{"formula": "Mn2GeO4", "case": "(010)-oriented film, roughly 14 angstroms thick", "xc": "DFT (r2SCAN)", "remark": "not the ground state", "magnetization M [μB per atom]": 1.43}
{"formula": "SrFeO6I", "sg": "P312", "xc": "r2SCAN+rVV10", "remark": "not the ground state", "magnetization M [μB per atom]": 0.56}